Calculations on CsKH2S2 in Pm (+2% biaxial strain in the (100) plane) with PBEsol yield a strain energy Es of 0.988 meV/atom and a half-trace of the in-plane stress tensor (compression negative) of 0.303 GPa.
Calculations on CdHfN₂ in P3m1, No. 156 with HSE06 (remark: without LO-TO splitting) yield a highest optical phonon frequency at Γ of 673 cm-1.
Calculations on Lu₂SnSe in R-3m, No. 166 with LDA yield a DOS within ~0.2 eV of EF of 0.422 states/eV per atom and a mean Fermi speed of 4.236 10⁵ m/s.
Calculations on CaHN in Ama2, No. 40 with SOGGA yield a frequency of the highest optical mode at Γ in the computed cell of 3111 cm-1.
With PBEsol+D3, we obtain for Al4PAs3 in Amm2 a mh* (harmonic average over directions) of 0.256 mₑ.
Calculations on ScTiP₂ in R-3m, No. 166 (P = 5 GPa) with MACE-MPA-0 (machine-learned potential) yield a lowest ω_opt(Γ) (< 0 if imaginary) of 186.4 cm-1.
Calculations on ScAuAg in I4mm, No. 107 (-1% [110] uniaxial strain) with PET-MAD-S 1.6 (machine-learned potential) yield a cell volume per atom of 18 Å3/atom.
Calculations on tungsten monohydride in P6₃/mmc, No. 194 with LDA yield a DOS within ~0.4 eV of EF of 0.367 states/eV per atom.
With r²SCAN, we obtain for NiRhCu₈ in P2/m, No. 10 (remark: without LO-TO splitting) a highest optical phonon frequency at Γ of 267 cm-1.
With PBEsol, we obtain for MgCdSe₂ in P-4m2, No. 115 a cell volume per atom of 27 Å3/atom.
With PBEsol, we obtain for LaCoAl5 in P4/mmm a cell volume per atom of 18 Å3/atom.
With optB88-vdW, we obtain for Pd₂In₃ in P-3m1, No. 164 a cell volume per atom of 21 Å3/atom.